barium antimonide (Ba3Sb2) in P-3m1 by r2SCAN+rVV10 -> distance to the next valence band 0.95 eV
lithium samarium dysprosium selenide (Li3Sm2DySe6) in C2/m by r2SCAN -> distance to the next valence band 0.09 eV
potassium lithium tungsten oxide (KLiWO4) in Cc by r2SCAN -> distance to the next valence band 0.01 eV
BaTeF6 in P2_1/c by r2SCAN -> distance to the next valence band 0.00 eV